Computed values

Calculations on tetragonal titanium dioxide (TiO₂) (space group I-42d) with r²SCAN (remark: without LO-TO splitting) yield a highest phonon wavenumber at q = 0 (without LO–TO splitting) of 987 cm-1. Experiment gives TiO2 (rutile, P42/mnm) a highest zone-centre phonon of 826 cm⁻¹ (single crystal, B2g mode).